Benchmark for Ba5In2Sb6 (Pbam)

Density
- calculated, r2SCAN+rVV10: 5.53 g/cm³
- calculated, DFT-r2SCAN: 5.42 g/cm³
- measured: 5.59 g/cm³ (orthorhombic, calculated from lattice parameters)